First-principles data

DFT (LDA) predicts that orthorhombic MnFe2B4 (space group No. 71) has a mean density of states in a window of roughly ±0.2 eV centred on E_F of 0.748 states/eV per atom, a DOS spin polarization near E_F of -14.02 % and a highest spin magnetic moment among all atomic sites of 0.817 Bohr magnetons. DFT-PBEsol predicts that rhombohedral Au2AlInO4 (space group No. 166) (on the lattice of Au2AlGaO4) has a mean density of states in a window of roughly ±0.2 eV centred on E_F of 0.091 states/eV per atom, a Voigt–Reuss–Hill shear modulus of 38.84 GPa, a Young's modulus E in the Hill approximation of 110.6 GPa, a c11 of 308.9 GPa, a c12 of 157.3 GPa and a c13 of 191.7 GPa. WC gives orthorhombic RhInCu2 (space group No. 25) (on the lattice of RhAgCu2) a mean density of states in a window of roughly ±0.2 eV centred on E_F of 0.499 states/eV per atom. WC gives TaNbAsBi (space group Cm) a mean density of states in a window of roughly ±0.2 eV centred on E_F of 0.266 states/eV per atom.